* Ag3CrF6 (R-3c): r2SCAN+U number of electrons in occupied 4d states per Ag atom 10, DOS-weighted average of E − E_VBM over occupied Ag 4d states -0.82 eV, number of electrons in occupied 3d states per Cr atom 3.9, DOS-weighted average of E − E_VBM over occupied Cr 3d states -2.32 eV, number of electrons in occupied 2p states per F atom 5.7, DOS-weighted average of E − E_VBM over occupied F 2p states -4.10 eV
* Al7BN8 (Cm): DFT (r2SCAN) number of electrons in occupied 3p states per Al atom 0.8, DOS-weighted average of E − E_VBM over occupied Al 3p states -3.15 eV, number of electrons in occupied 2p states per B atom 1.3, DOS-weighted average of E − E_VBM over occupied B 2p states -3.78 eV, number of electrons in occupied 2p states per N atom 4.5, DOS-weighted average of E − E_VBM over occupied N 2p states -2.51 eV
* Ba6NiPd2Au (R3): DFT (r2SCAN) number of electrons in occupied 5d states per Au atom 9.9, gold 5d band centre (filled states only, Fermi level at zero) -4.70 eV
* Pt4Mg4Si3 (C2/c, #15): DFT (r2SCAN) number of electrons in occupied 5d states per Pt atom 9.2, platinum 5d band centre (filled states only, Fermi level at zero) -4.38 eV, number of electrons in occupied 3p states per Si atom 3.4, silicon 3p band centre (filled states only, Fermi level at zero) -4.32 eV
* C18H20Ag2N8 (P-1, #2): r2SCAN+rVV10 number of electrons in occupied 1s states per H atom 0.6, DOS-weighted average of E − E_VBM over occupied H 1s states -5.68 eV
* BaSbSe3 (P21/c): r2SCAN+rVV10 number of electrons in occupied 5p states per Ba atom 6.0, barium 5p band centre (filled states only, Fermi level at zero) -13.36 eV, number of electrons in occupied 5s states per Sb atom 1.8, antimony 5s band centre (filled states only, Fermi level at zero) -9.32 eV, number of electrons in occupied 5p states per Sb atom 2.6, number of electrons in occupied 4p states per Se atom 4.7
* CrNi15Ge4 (P4/mmm): DFT (r2SCAN) number of electrons in occupied 4p states per Ge atom 3.1, germanium 4p band centre (filled states only, Fermi level at zero) -4.99 eV
* Ta3Cr3N (Fd-3m): DFT (r2SCAN) number of electrons in occupied 5d states per Ta atom 3.8, tantalum 5d band centre (filled states only, Fermi level at zero) -2.87 eV, number of electrons in occupied 3d states per Cr atom 5.1, chromium 3d band centre (filled states only, Fermi level at zero) -2.18 eV, number of electrons in occupied 2p states per N atom 4.1, nitrogen 2p band centre (filled states only, Fermi level at zero) -6.59 eV